Calculated properties

formula & case & functional & remark & result \\
\hline
clean (110) surface of tungsten & reaction [C11H26NSi]* + Hf(NMe2)4 → NMe2* + [C11H26NSi]Hf(NMe2)3* (Hf(NMe2)4 = tetrakis(dimethylamido)hafnium) at a full inhibitor layer of (dimethylamino)dimethyl(octyl)silane (bound by SiMe2(nOct)(NMe2) → SiC11H26N* + CH3*; 1.3 per nm²), 1.48 nm² cell & r2SCAN+rVV10 & not checked against measurements; from a constrained structure, not a true saddle & TS energy relative to separated reactants 1.91 eV; E_a from the adsorbed state 2.67 eV \\
amorphous HfO2 with 6.7 OH per nm² & reaction [C6H6N]* + InMe3 → Me* + [C6H6N]InMe2 (InMe3 = trimethylindium) at a full inhibitor layer of aniline (bound by aniline + OH* → C6H6N* + H2O; 4.2 per nm²), 1.19 nm² cell & HSE06-D3(BJ)//r2SCAN+rVV10 & not checked against measurements; one patch of a glass that a learned potential made & TS energy relative to separated reactants 1.17 eV; E_a from the adsorbed state 1.85 eV; ΔE_r for forming the adsorbed products from the non-interacting reactants -0.23 eV; reaction energy including product desorption, relative to the separated reactants 0.89 eV \\
bare Ru(0001) & reaction Ru(acac)3 → C15H20O6Ru* + H* (by C-H scission; Ru(acac)3 = tris(acetylacetonato)ruthenium) at a full inhibitor layer of aniline (bound by aniline → C6H6N* + ½ H2; 1.9 per nm²), 1.57 nm² cell & optB88-vdW//r2SCAN+rVV10 & not checked against measurements; the top may be a constrained point on the way into the layer & TS energy relative to separated reactants -0.79 eV; shift of the transition-state energy by the inhibitor, inhibited less uninhibited surface, each at its best site 1.93 eV \\
bare TiN(100) & reaction [C2H3O2]* + Mo(CO)6 → [C2H3O2]Mo(CO)5* + CO at a full inhibitor layer of acetic acid (bound by AcOH → C2H3O2* + ½ H2; 5.6 per nm²), 1.78 nm² cell & r2SCAN+rVV10 & not checked against measurements; other bonds change too & TS energy relative to separated reactants 1.82 eV; E_a from the adsorbed state 2.32 eV; ΔE_r for forming the adsorbed products from the non-interacting reactants 1.11 eV; reaction energy including product desorption, relative to the separated reactants 1.13 eV \\
amorphous SiO2 with 4.1 OH/nm² & reaction O-H* + Ru(EtCp)2 → O-Ru(EtCp)* + EtCpH (Ru(EtCp)2 = bis(ethylcyclopentadienyl)ruthenium) at a full inhibitor layer of (dimethylamino)dimethyl(3,3,3-trifluoropropyl)silane (bound by SiMe2(C2H4CF3)(NMe2) + H* → SiC5H10F3* + C2H7N; 2.1 per nm²), 1.45 nm² cell & rev-vdW-DF2//r2SCAN+rVV10 & not checked against measurements; an unconfirmed saddle; one patch of a glass that a learned potential made; the slab has a lower form & TS energy relative to separated reactants 2.19 eV; E_a from the adsorbed state 2.87 eV \\
bare Cu(111) & reaction HfCl4 → HfCl3* + Cl* at a full inhibitor layer of thiophene (bound by thiophene → C4H3S* + ½ H2; 4.7 per nm²), 1.48 nm² cell & r2SCAN+rVV10 & not checked against measurements; the inhibitors move aside, over an unknown barrier & TS energy relative to separated reactants 0.70 eV; E_a from the adsorbed state 1.25 eV; shift of the transition-state energy by the inhibitor, inhibited less uninhibited surface, each at its best site 1.81 eV; ΔE_r for forming the adsorbed products from the non-interacting reactants 0.59 eV \\